Computed values

compound & space group & system & method & distance from the Li atom to its nearest neighbour, Se (charge 0) [Å] & displacement of the Li atom from the lattice site (charge 0) [Å] & distance from the Li atom to its nearest neighbour, Se (charge -1) [Å] & displacement of the Li atom from the lattice site (charge -1) [Å] & distance from the Li atom to its nearest neighbour, Se (charge -2) [Å] & displacement of the Li atom from the lattice site (charge -2) [Å] \\
\hline
2H-WSe$_{2}$ & P6$_{3}$/mmc, hexagonal & substitutional Li on the W site (Li$_{\mathrm{W}}$) & HSE06 & 2.55 & 0.10 & 2.56 & 0.12 & 2.55 & 0.07 \\